Calculated properties

r²SCAN ΔSCF on HSE06 geometries gives a Ga atom (bonded to 3 N at 1.87 to 1.89 Å; 3.2 Å from the defect's centre; 1.1 Å into the GaN from the interface at the Ga face (0001) of GaN) at an O vacancy with added H (charge +1; 0.9 Å into the amorphous SiO2 from the interface at the Ga face (0001) of GaN) in a stack of SiO2/GaN structure with polar interfaces (remark: atoms' shifts narrowly missed their lab check; one small model of the interface) a core-level Ga 2p binding-energy shift (relative to the same atom without the defect) of 0.70 eV.
r²SCAN+rVV10 predicts that an O atom (in HO2; bonded to O, and to Hf of the surface) of reacted O3 (split into HO2 (with H from the slab, on Hf) and H2NO (with NH2 from the slab, with no bond to the surface)) on aminated monoclinic HfO2(001), with 3.8 bridging NH2 and 3.8 bridging OH per nm² (coverage 0.95 per nm²) (remark: the surface is metastable, as it has a lower form; other products may be lower) has a bond length O-O of 1.39 Å, a bond length O-Hf (to the surface) of 2.28 Å and a height above the adsorbate-free surface's top heavy atom of 0.9 Å.
DD-PBE0 on HSE06 geometries gives Cr on Al's site in wurtzite AlN (P63mc) (charge 0, spin 3/2, about Cs symmetry, nucleus: Al with 4 N at 1.89 to 1.90 Å, 3.13 Å from the atom with the most spin) a quadrupole coupling eQVzz/h of ²⁷Al of 2.04 MHz and a net spin on the atom (in its Voronoi cell) of 0.006 electrons.
B3LYP-D4/C-PCM predicts that the second transition state in the aqueous cleavage of the Si-N bond of Si(NH2)2(OH)-NH2 (a cluster model of silicon nitride) by H3PO4 with H3O⁺ (3 further explicit waters, etchant at 1 mol/L, its parts already together, associative path; at this point: H transfer) has a Si-N distance (bond to the leaving group) of 1.936 Å and a magnitude of the imaginary frequency of 876 cm-1.
r²SCAN+rVV10 predicts that a cluster of 4 Cu atoms on adsorbate-free Si(100) in the p(2×2) buckled-dimer reconstruction (most favorable adsorption geometry found, cluster unreacted with the surface) (remark: this method missed its lab check; may include a change of the surface itself; an atom lies within the surface; includes the cost of raising sunken adatoms to the surface; the intact adatom is only metastable) has a binding energy per atom against isolated adatoms (positive if bound) of 0.16 eV and an energy to detach one atom as an isolated adatom of 0.37 eV.
r²SCAN with half a core hole gives an O atom (neighbours Ga at 1.82 Å (which has 4 O), Ga at 2.08 Å (4 O), In at 2.15 Å (6 O), In at 2.27 Å (6 O); 2.36 Å from the defect) at an O vacancy (charge 0; the missing O was bonded to 1 In and 2 Ga; nearest metals In at 1.5 Å, Ga at 1.8 Å, Ga at 2.5 Å, Ga at 3.0 Å and Ga at 3.6 Å) in amorphous indium-gallium oxide (1:1 In:Ga) (remark: such values missed their lab check; a learned potential made the glass) a shift of the onset of the O K-edge absorption (relative to the same atom without the defect) of -0.62 eV and a shift of the centroid of the O K-edge absorption (relative to the same atom without the defect) of -0.40 eV.
rev-vdW-DF2 gives gaseous Fe2(C4H8Se2)(CO)6 (C4H8Se2 has SMILES CC(C[Se-])C[Se-]) (from the crystal with space group Pnma, 4 formula units per primitive cell) a dipole moment of 5.57 D, a lowest harmonic wavenumber of 24 cm-1, a mean Fe-C bond length of 1.768 Å, a mean Fe-Se bond length of 2.382 Å and a mean bridged Fe-Fe distance of 2.555 Å.
B3LYP-D4/C-PCM gives the second intermediate in the aqueous oxidation of the Ge-Si bond of Ge(OH)3-SiH3 (a cluster model of SiGe) by H2O2 with HF (3 further explicit waters, etchant at 1 mol/L, its parts already together, multistep oxidation; at this point: with the bond broken and nothing in its place) a Ge-Si distance (bond to the leaving group) of 6.401 Å.
DFT-r2SCAN predicts that Sc on C's site in 4H-SiC (P63mc) (4H polytype, hexagonal (h) C site, charge +3, 2 unpaired electrons, Sc relaxed off the site, like an interstitial beside a vacancy) has a distance from Sc to C (the 2 nearest C among the neighbors of Sc and of its starting site) of 2.18 Å, a stretching force constant between Sc and C (the 2 nearest C among the neighbors of Sc and of its starting site) of 7.8 eV/Å², a distance from Sc to Si (the nearest Si among the neighbors of Sc and of its starting site) of 2.32 Å, a stretching force constant between Sc and Si (the nearest Si among the neighbors of Sc and of its starting site) of 13.7 eV/Å², a distance from Sc to Si (the 2nd to 3rd nearest Si among the neighbors of Sc and of its starting site) of 2.43 Å and a stretching force constant between Sc and Si (the 2nd to 3rd nearest Si among the neighbors of Sc and of its starting site) of 10.5 eV/Å².
HISS + transition-state theory with r²SCAN prefactors predicts that H interstitial in amorphous Ga-Zn-O (Ga:Zn = 1:5) (averaged across samples) (remark: a learned potential made the glass; the activation energy is too high, to judge by measurements) has a log10 of the defect's diffusivity in cm²/s (charge +1, at 100 °C) of -19.7 and a log10 of the defect's diffusivity in cm²/s (charge +1, at 200 °C) of -15.8.
HSE06 on r²SCAN geometries predicts that an In atom (with a share of the trapped electrons; neighbours O at 2.16, 2.17, 2.28 and 2.33 Å; nearest metal In at 2.86 Å; 1.6 Å from the defect) at an O vacancy with one H 2.8 Å away (charge -1; as H on metal; the missing O was bonded to 3 In; the metals nearest to the vacant site are In at 1.6 Å, In at 1.8 Å, In at 2.3 Å, In at 3.2 Å and Ga at 3.6 Å) in amorphous multicomponent oxide with In, Ga and Zn cations in a mole ratio of 3:1:1 (remark: such values missed their lab check, which had only other elements; a learned potential made the glass; it may ionize in a larger cell; metals trap two of the electrons, and in HSE06 such forms are almost never as stable as charge +1; the sign means little, as η is near 1) has a quadrupole coupling C_Q of ¹¹⁵In of 169 MHz and a field-gradient asymmetry η of 0.90.
HSE06 on r²SCAN geometries predicts that an O atom (bonded to 3 Ga; 3.61 Å from the defect) at interstitial H (charge -1; as H on metal; nearest metals Ga at 1.6 Å, Ga at 2.3 Å, Ga at 2.4 Å, Ga at 2.9 Å and In at 3.2 Å) in amorphous indium-gallium oxide (1:5 In:Ga) (remark: such values missed their lab check; a learned potential made the glass; usually not the lowest form at this charge) has a quadrupole coupling C_Q of ¹⁷O of 6.54 MHz.
DFT-r2SCAN gives an O atom (bonded to 4 Zn; 3.30 Å from the defect) at an O vacancy holding one H (charge -1; as H on metal; the missing O was bonded to 1 Ga and 3 Zn; nearest metals Ga at 1.8 Å, Zn at 1.9 Å, Zn at 2.5 Å, Zn at 2.9 Å and Zn at 3.3 Å) in amorphous multicomponent oxide with In, Ga and Zn cations in a mole ratio of 2:1:3 (remark: not checked against measurements; a learned potential made the glass; it may ionize in a larger cell; metals trap two of the electrons, and in HSE06 such forms are almost never as stable as charge +1; without the cell's charged background, about 0.2 eV higher per unit of positive charge; with the core hole its sign may differ) an initial-state O 1s binding-energy shift (relative to its element's mean in the defect-free film) of -0.13 eV and an initial-state O 1s binding-energy shift (relative to the same atom without the defect) of -0.23 eV.
DFT-r2SCAN predicts that an O atom (bonded to 1 Ga and 2 Zn; to 2 Ga and 2 Zn without the defect; 3.27 Å from the defect) at an O vacancy holding one H (charge +1; as H on metal; the missing O was bonded to 1 Ga and 2 Zn; nearest metals Ga at 1.7 Å, Zn at 2.0 Å, Zn at 2.2 Å, Zn at 2.9 Å and Zn at 3.8 Å) in amorphous Ga-Zn oxide (Ga:Zn = 1:1) (remark: such values missed their lab check; a learned potential made the glass) has a quadrupole coupling C_Q of ¹⁷O of 3.00 MHz and a field-gradient asymmetry η of 0.89.
DFT-r2SCAN predicts that an O atom (bonded to 1 Ga and 2 Zn; 3.34 Å from the defect) at two interstitial H from a split H2 (charge 0; as one H on metal and a hydroxyl; the metals nearest to either H are In at 1.7 Å, Zn at 2.4 Å, Zn at 2.4 Å, In at 2.8 Å and Zn at 3.4 Å) in low-density non-crystalline InGaZnO4 (mass density 4.75 g/cm³) (remark: not checked against measurements; a learned potential made the glass; the structure isn't a minimum in HSE06; with the core hole its sign may differ) has an initial-state O 1s binding-energy shift (relative to its element's mean in the defect-free film) of 0.26 eV and an initial-state O 1s binding-energy shift (relative to the same atom without the defect) of 0.15 eV.
PBEsol ΔSCF on r²SCAN+rVV10 geometries gives an O atom (bonded to C, and to W of the surface) of intact adsorbed RuCpEt(CO)2 on bare W(110) (coverage 0.88 per nm²) (remark: its lab check passed, but had no case like this) a core-level O 1s binding energy (from the Fermi level, calibrated to one measured line) of 531.07 eV.
r²SCAN+rVV10//rev-vdW-DF2 gives Ni(CH2CCH2) adsorbate on delta-Ni2Si(100) indexed with b < a < c, Ni termination, precovered with SiCl at 8.6 nm⁻² (surface cell area 1.05 nm²) (remark: the same calculation in rev-vdW-DF2 missed its lab check on clean surfaces; the layer has a lower arrangement that the search missed; it binds differently on the clean surface) a change in adsorption energy from the clean surface (positive if weaker) of 2.57 eV.
DFT-PBEsol gives an adsorbed Ni6 cluster on an α-cristobalite SiO2(101) slab with areal densities of 2.4 nm⁻² for OSi(CH3)3 and 2.4 nm⁻² for OH (unreacted on the surface) (remark: the same calculation in r2SCAN+rVV10 missed its lab check; may include a change of the surface itself; an atom lies within the surface; rests on an intact structure that is metastable against reacting with the surface; the flat form may be barely stable, or a saddle; the flat form isn't level) an energy of the heaped or upright form less the flat-lying form of -1.29 eV.
r²SCAN on HSE06 geometries gives Ag on Al's site in α-Al2O3 (R-3c) (charge +1, spin 1/2, about C1 symmetry, nucleus: Ag with 6 O at 1.96 to 2.12 Å, part of the defect and with the most spin) (remark: transition-metal guests' couplings missed their lab check; the orbital term is left out, and may be large) an axial ¹⁰⁷Ag hyperfine coupling b (A∥ = a + 2b) of -23.2 MHz.
binary-encounter-Bethe (BEB) theory on G0W0 levels//ωB97X-D3(BJ) gives gaseous PbCl2 (name: lead dichloride) (remark: this method missed its lab check; too low, as an outer core shell is left out) a peak total electron-impact ionization cross section of 11.6 Å².
DFT-r2SCAN predicts that an O atom (bonded to 1 In, 1 Ga and 2 Zn; 3.43 Å from the defect) at an O vacancy holding one H (charge +1; as H on metal; the missing O was bonded to 2 Ga; nearest metals Ga at 1.8 Å, Ga at 2.4 Å, Zn at 2.7 Å, Ga at 2.9 Å and Zn at 3.0 Å) in amorphous multicomponent oxide with In, Ga and Zn cations in a mole ratio of 1:4:1 (remark: not checked against measurements; a learned potential made the glass; without the cell's charged background, about 0.2 eV higher per unit of positive charge; with the core hole its sign may differ) has an initial-state O 1s binding-energy shift (relative to its element's mean in the defect-free film) of -0.31 eV and an initial-state O 1s binding-energy shift (relative to the same atom without the defect) of 0.17 eV.
DFT-r2SCAN gives H interstitial in amorphous In-Sn-Zn-O (In:Sn:Zn = 4:1:1) (N = 150 atoms, sample 4) (remark: a learned potential made the glass; the activation energy is too high, to judge by measurements on In-Ga-Zn oxides) a long-range migration barrier from the deepest site (charge +1) of 1.22 eV.
PBEsol + harmonic transition-state theory on rescaled r²SCAN geometries and vibrations gives I migration by the interstitial mechanism in RuAl (Pm-3m) (at rest I takes a site of Al and pushes that atom out) (remark: not checked against measurements; the lowest interstitial has a host atom off its site, which may take a high barrier to reach; the small cell strains the interstitial, raising its energy; the small cell strains the saddle, raising its energy; most of the impurity would be trapped at vacancies, so a measured diffusivity would be lower; reaching this path from the most stable site may cost more) a log10 of the diffusivity in m²/s (100 °C) of -30.9, a log10 of the diffusivity in m²/s (400 °C) of -20.2, a log10 of the diffusivity in m²/s (800 °C) of -15.2, an activation energy of diffusion (Arrhenius slope at 400 °C) of 1.78 eV and a log10 of the diffusion prefactor D0 in m²/s (400 °C) of -6.8.
r²SCAN+rVV10//rev-vdW-DF2 gives CH3CH2I* → C2H5* + I* on Mo(110) already carrying 8.9 × 10¹⁴ Cl adatoms/cm² (surface cell area 1.12 nm²) (remark: not checked against measurements; the layer rearranges into a higher form than its reference, and a lower one may exist) a reaction energy (each species adsorbed separately) of 0.17 eV.
DFT-PBEsol predicts that rhenium cluster containing 4 atoms, supported on titanium(0001) (lowest in energy among the flat-lying isomers) (remark: the program warned about an electronic state; the slab's magnetism may be an artefact) has a shortest Re-Re distance within the cluster of 2.51 Å, a shortest distance to a surface Ti atom of 2.40 Å, a net Hirshfeld spin moment on the cluster of 0.0 μB and an adhesion energy against the free cluster frozen in this shape (positive if bound) of 18.65 eV.
r²SCAN+rVV10//rev-vdW-DF2 gives Co(acac) adsorbed on Co/Si-terminated CoSi2(110) (acac: acetylacetonate) (remark: the same calculation in rev-vdW-DF2 missed its lab check) a formation energy (against Co(s), CH4(g), H2O(g) and H2(g)) of 3.68 eV.
RPBE predicts that Zr at the (21-31) twin boundary in hcp Ru (one solute atom per 0.93 nm²) (remark: the same calculation in r2SCAN missed its lab check) has a segregation energy from a substitutional site in bulk Ru (negative if bound) (most stable site) of -1.20 eV.
r²SCAN ΔSCF on r²SCAN+rVV10 geometries gives a C atom (in CH3Al; bonded to 3 H and Al) of reacted AlMe3 (split into CH3Al (on Pt) and 2 × CH3 (on Pt)) on uncovered (111) face of platinum (adsorption density 0.94 nm⁻²) (remark: not checked against measurements; other products may be lower) a core-level C 1s binding-energy shift (relative to C bonded to 3 H and Al in gaseous AlMe3, after adding the adsorbate-free surface's work function) of -0.42 eV, an initial-state part of the C 1s shift (relative to C bonded to 3 H and Al in gaseous AlMe3, after adding the adsorbate-free surface's work function) of 1.57 eV and a final-state (screening) part of the C 1s shift (relative to C bonded to 3 H and Al in gaseous AlMe3, after adding the adsorbate-free surface's work function) of -1.99 eV.
HSE06 ΔSCF on r²SCAN+rVV10 geometries predicts that a C atom (bonded to 3 H and Si; one of 2 alike) of intact adsorbed SiMe2(NMe2)2 on hydroxylated anatase TiO2(001) surface (4.7 terminal OH/nm²) (adsorption density 0.78 nm⁻²) (remark: not checked against measurements; the real surface's full reconstruction is left out; at best metastable, as a reacted form is lower) has a core-level C 1s binding-energy shift (relative to C bonded to 3 H and Si in gaseous SiMe2(NMe2)2) of -0.35 eV.
DFT-r2SCAN predicts that F at the coincidence interface of Cu(111) with Ti(0001) (most stable site, one solute atom per 0.66 nm², matched at 4:3 surface cells, rotated by 30°, Ti strained by -0.6% and -0.6%) (remark: an idealized interface, with no sites tried inside the Ti) has a shortest F-Ti distance from the solute of 1.96 Å, a Hirshfeld magnetic moment of the F solute of 0.00 μB and a Voronoi volume of the F solute of 11.2 Å³.
HISS predicts that V_O defect in amorphous In-Sn oxide, In/Sn = 1/1 (site-averaged, EF at the CBM, relative to ½O2) (remark: a learned potential made the glass; not checked against measurements; some of its traps are shallow in r2SCAN, and may ionise in a larger cell) has a formation energy (charge 0) of 3.45 eV.
DD-RSH-CAM gives a vanadium dopant on a Si site in zircon-type ZrSiO4 (remark: the carriers may be the host's own; a charge may not be stable; this method missed its lab check) a lowest stable charge of -3 e.